DFT results

DFT (r2SCAN) gives Y6MoO12 (R-3) a pressure derivative of the highest mode frequency of 4.7 cm-1/GPa, a Gruneisen parameter of the highest phonon mode of 0.96, a lowest Grüneisen parameter among modes from 50 cm-1 upward of 0.83 and a volumetric elastic modulus of 155 GPa.

r2SCAN+U predicts that Mg2FeF6 (P42/mnm) (at 300 K) has a percentage ratio of third-order to harmonic forces under classical thermal sampling of 20, a four-phonon scattering as a percentage of all scattering of heat-carrying phonons of 10 and a percentage of lattice thermal conductivity from wave-like tunnelling of 7.